Computed values

## Cl1 Na3 S1 (P6₃mc, no. 186)
r²SCAN+rVV10 results
total magnetic moment per atom: 0.0 μB per atom

## germanium carbide (R3̄m, no. 166)
r2SCAN results
total magnetic moment per atom: 0.0 μB per atom

## CsSnIBr2 (Pmc21)
r2SCAN results
total magnetic moment per atom: 0.0 μB per atom

## Ba3 Cl2 In2 O5 (I4/mmm, no. 139)
r2SCAN results
total magnetic moment per atom: 0.0 μB per atom

## Ir1 S1 Sb1 (Pca2₁, no. 29)
r²SCAN+rVV10 results
total magnetic moment per atom: 0.0 μB per atom

## Ga5 P4 Sb1 (Cm, no. 8)
HSE06 results
total magnetic moment per atom: 0.0 μB per atom

## aluminum orthophosphate (C222₁, no. 20)
r²SCAN+rVV10 results
total magnetic moment per atom: 0.0 μB per atom

## Li2 Mg1 Pb1 (Fm3̄m, no. 225)
r2SCAN results
total magnetic moment per atom: 0.0 μB per atom

## K2ZnH4 (F-43m)
r²SCAN+rVV10 results
total magnetic moment per atom: 0.0 μB per atom

## Li6NiZn2Si3 (Imm2)
PBEsol results
total magnetic moment per atom: 0.0 μB per atom

## Lu1 Rh3 (P6₃/mmc, no. 194)
r2SCAN results
total magnetic moment per atom: 0.0 μB per atom

## Ti4C3N (I4/mmm)
r2SCAN results
total magnetic moment per atom: 0.0 μB per atom